According to PBEsol, a (100)-oriented KAuCl2 surface [C2/m] (slab thickness = 4.1 Å) (remark: doubtful) has a slab thickness d between the centres of the outermost atoms of 1.682 Å.